Compound; Symmetry; Method; Result
DyMg3Ni8; R3m; r2SCAN, with independent particles; "imaginary refractive index k of the film at 193 nm 1.88; Re(ñ) of the film at 193 nm 0.98"
half-Heusler MgAuSn; -; r2SCAN; "optical transmission window width above the lowest-energy plasmon 0.00 eV; spectral bandwidth of optical hyperbolicity 0.00 eV; C* 44; CIE 1976 lightness (L*) 60; a* 43; color coordinate b* -10"
antifluorite Mg2Sn; Fm-3m; r2SCAN; net magnetization 0.0 μB per atom
Pd3Se4; C2/m; r2SCAN+rVV10; "ωp (E ∥ a) 3.28 eV; ωp,b 3.44 eV; ωp,c 3.81 eV; largest principal plasma frequency 4.13 eV"
LiYMg2Cd4Te8; P-3m1; HSEsol; "calculated minimum direct band gap 1.98 eV; volumetric mass density 5.18 g/cm³; formation energy with respect to competing phases 31 meV/atom"
LiNi3B2; P6222; r2SCAN; net magnetization 0.0 μB per atom
TaV2O4F2; P42/mnm; r2SCAN; heat of formation -2.9 eV per atom
BeSiSe3; Cc; r2SCAN; incompressibility 40 GPa